DFT results

unsupported (112) nanosheet comprising 8 cationic layers of t-Hf0.5Zr0.5O2 (P42/nmc), cations ordered in alternating Hf and Zr planes, 3 HCl added to each face of the 37 Å² surface cell, Miller indices for a 3.6 × 3.6 × 5.2 Å cell / r²SCAN+rVV10 (remark: not checked against measurements; it may have no barrier to the lower form; sensitive to the arrangement of H; only metastable) / spacing between cation layers 7 and 8 (counted from the face with the higher vacuum level) 1.785 Å